DFT results

## pristine tungsten (110) substrate, C atom (bonded to 2 H, N and C; one of 2 alike) of intact adsorbed SiMe3(NEt2), coverage 0.88 × 10¹⁴ cm⁻²
PBEsol ΔSCF on r2SCAN+rVV10 geometries results
remark: its lab check passed, but had no case like this
C 1s core-level binding energy (CLBE, Fermi-level reference, aligned to one measured peak): 285.84 eV